a-HfO2 with an OH site density of 6.7 sites/nm², HfI4 adsorbed on a full inhibitor layer of acetylacetone (enol) (bound by Hacac + OH* → C5H7O2* + H2O; 3.3 per nm²), 1.19 nm² of surface per supercell by transition-state theory on HSE06-D3(BJ)//r²SCAN+rVV10 (remark: not checked against measurements; one patch of a glass that a learned potential made; the adsorbed precursor has a lower state, perhaps behind a barrier; with estimated vibrations) -> log10 of the rate constant for non-dissociative desorption in s⁻¹ at 150 °C 9.3, log10 of the rate constant for non-dissociative desorption in s⁻¹ at 250 °C 11.0, log10 of the rate constant for non-dissociative desorption in s⁻¹ at 350 °C 12.1
a-SiO2 with an OH site density of 4.1 sites/nm², MoF6 adsorbed on a full inhibitor layer of ethanol (bound by EtOH + OH* → C2H5O* + H2O; 3.4 per nm²), 1.45 nm² of surface per supercell by transition-state theory on HSE06-D3(BJ)//r²SCAN+rVV10 (remark: not checked against measurements; one patch of a glass that a learned potential made; the slab has a lower form; with estimated vibrations) -> log10 of the rate constant for non-dissociative desorption in s⁻¹ at 250 °C 12.7
Si0.5Ge0.5(100)(2×1) at 1 ML H coverage (one H on each dimer atom), tetrakis(dimethylamido)hafnium adsorbed, 1.22 nm² of surface per supercell by transition-state theory on optB88-vdW//r²SCAN+rVV10 (remark: not checked against measurements; one random arrangement of the alloy) -> log10 of the rate constant for non-dissociative desorption in s⁻¹ at 150 °C 9.8, log10 of the rate constant for non-dissociative desorption in s⁻¹ at 250 °C 11.6, log10 of the rate constant for non-dissociative desorption in s⁻¹ at 350 °C 12.7
AlN(0001), with NH2 on three in four of the top Al atoms and NH3 on the rest, dicarbonyl(methylcyclopentadienyl)(nitrosyl)molybdenum adsorbed, 1.00 nm² cell by transition-state theory on rev-vdW-DF2//r²SCAN+rVV10 (remark: not checked against measurements; the polar slab has an unscreened field) -> log10 of the rate constant for non-dissociative desorption in s⁻¹ at 150 °C 11.9
bare Cu(111), tricarbonyl(trimethylenemethane)ruthenium adsorbed on a full inhibitor layer of methanesulfonic acid (bound by MeSO3H → CH3SO3* + ½ H2; 5.4 per nm²), 1.48 nm² cell by transition-state theory on optB88-vdW//r²SCAN+rVV10 (remark: not checked against measurements; the reference layer relaxed to a lower form; with estimated vibrations) -> log10 of the rate constant for non-dissociative desorption in s⁻¹ at 150 °C 11.8, log10 of the rate constant for non-dissociative desorption in s⁻¹ at 250 °C 12.9
NH2/NH-terminated amorphous Si3N4 (4.3 NH2/nm², 4.3 NH/nm²), tricarbonyl(trimethylenemethane)ruthenium adsorbed on a full inhibitor layer of 2,2,6,6-tetramethyl-3,5-heptanedione (enol) (bound by Hthd + NH2* → C11H19O2* + NH3; 1.7 per nm²), 1.16 nm² of surface per supercell by transition-state theory on optB88-vdW//r²SCAN+rVV10 (remark: not checked against measurements; one patch of a glass that a learned potential made; the slab has a lower form; with estimated vibrations) -> log10 of the rate constant for non-dissociative desorption in s⁻¹ at 150 °C 10.7, log10 of the rate constant for non-dissociative desorption in s⁻¹ at 250 °C 12.0, log10 of the rate constant for non-dissociative desorption in s⁻¹ at 350 °C 12.9
hydroxylated monoclinic ZrO2(-111) with 4.5 bridging OH nm⁻², HfCl4 adsorbed on a full inhibitor layer of bis(dimethylamino)dimethylsilane (bound by SiMe2(NMe2)2 + H* → SiC4H12N* + C2H7N; 2.3 per nm²), 1.33 nm² of surface per supercell by transition-state theory on ωB97M-V//r²SCAN+rVV10 (remark: not checked against measurements; the reference layer relaxed to a lower form; with estimated vibrations) -> log10 of the rate constant for non-dissociative desorption in s⁻¹ at 150 °C 12.9
Cu native-oxide surrogate, Cu2O(100) with 5.6 bridging OH per square nanometer, H2O adsorbed on a full inhibitor layer of aniline (bound by aniline + OH* → C6H6N* + H2O; 4.2 per nm²), 1.43 nm² of surface per supercell by transition-state theory on rev-vdW-DF2//r²SCAN+rVV10 (remark: r2SCAN+rVV10 missed its lab check on layers' densities and losses) -> log10 of the rate constant for non-dissociative desorption in s⁻¹ at 150 °C 12.4